First-principles data

* SnF4(001), reaction Sn* + 4 F* + 2 Al(CH3)3(g) → Sn vacancy + SnF2(CH3)2(g) + 2 AlF(CH3)2(g) at a top Sn atom (originally bonded to 6 F), 1.65 nm² cell: r²SCAN+rVV10 (remark: this method missed its lab check on which materials etch) overall reaction energy per atom removed 1.30 eV
* atomic H adsorbed on β-Si3N4(0001) with 6.0 F and 6.0 NH per nm², coverage 0.67 per nm²: rev-vdW-DF2//r²SCAN+rVV10 (remark: not checked against measurements) adsorption energy (negative if bound) -0.09 eV, adsorption energy (against half a free H2 molecule) 2.34 eV
* dissociative ionization of gaseous AlCl2(OCH2CF3) into AlCl(OCH2CF3) + Cl⁺ + 2 e⁻ by electron impact: PBE0-D3(BJ)//ωB97X-D3(BJ) (remark: not checked against measurements) thermochemical threshold energy at 0 K 17.93 eV
* IGZO in P2/m, hydrogen in an interstitial position adjacent to interstitial oxygen, Ga and Zn ordered in rows, charge 0, spin 1/2, about C1 symmetry, nucleus: Zn with 5 O at 1.96 to 2.05 Å, 2.05 Å from the atom with the most spin: HSE (remark: this charge is never the stable one; the isotropic part lacks core polarization) principal ⁶⁷Zn hyperfine value (smallest in size) -17.6 MHz, principal ⁶⁷Zn hyperfine value (middle in size) -19.8 MHz, principal ⁶⁷Zn hyperfine value (largest in size) -21.2 MHz